| Formula | Space group | System | Method | Mean ε_trans [%] |
|---|---|---|---|---|
| AgAlS2 | P3m1 | +1.5% uniaxial strain along [0001] | PBEsol | -0.443 |
| ordered ZnSe0.5Te0.5 | P-4m2, No. 115 | +2% uniaxial strain along [001] | PBEsol | -0.718 |
| theta-TaN | P-6m2 | +1.5% uniaxial strain along [0001] | r2SCAN | -0.242 |
| cooperite (PtS) | - | -1.5% uniaxial strain along [001] | r2SCAN | 0.708 |
| MgBe2N2 | P-3m1, No. 164 | +1% uniaxial strain along [0001] | PBEsol | -0.131 |
| GeSSe | P3m1, No. 156 | -1.5% uniaxial strain along [0001] | r2SCAN+D3(BJ) | 0.120 |
| SiC | P3m1, No. 156 | -2% uniaxial strain along [1-100] | PBEsol | 0.301 |
| GaAlAs2 | P3m1 | +1.2% uniaxial strain along [0001] | PBEsol | -0.224 |
| ordered In0.5Ga0.5N | R-3m, No. 166 | +2% uniaxial strain along [0001] | PBEsol | -0.394 |
| AlB2P2As | I-4m2, No. 119 | +1% uniaxial strain along [001] | PBEsol | -0.252 |
| ordered Sn0.5Ge0.25Si0.25 | P-4m2, No. 115 | +3% uniaxial strain along [001] | r2SCAN | -0.827 |
| AlBP2 | R3m, No. 160 | +1% uniaxial strain along [11-20] | PBEsol | -0.185 |
| T2-MgAl2C2 | - | +2% uniaxial strain along [11-20] | PBEsol | -0.472 |
| WC-type MoP | - | -0.8% uniaxial strain along [0001] | PBEsol | 0.265 |
| In2AlN3 | I-4m2, No. 119 | +1.2% uniaxial strain along [001] | PBEsol | -0.460 |
| Mg3Sb2 | P-3m1 | -2% uniaxial strain along [11-20] | r2SCAN | 0.700 |
| BeZnS2 | P3m1, No. 156 | +2% uniaxial strain along [0001] | PBEsol | -0.433 |
| AlB2-type TaB2 | - | -1.2% uniaxial strain along [11-20] | PBEsol | 0.313 |
| ordered Ga0.5Al0.5N | P4/mmm, No. 123 | -3% uniaxial strain along [001] | PBEsol | 1.008 |
| GeC | R-3m, No. 166 | +2.4% uniaxial strain along [0001] | PBEsol | -0.164 |
| ZnO | - | -1% uniaxial strain along [0001] | PBEsol | 0.342 |
| rutile-type SiO2 | - | -1.2% uniaxial strain along [110] | PBEsol | 0.128 |
| B2NP | P-4m2 | +1% uniaxial strain along [001] | r2SCAN | -0.192 |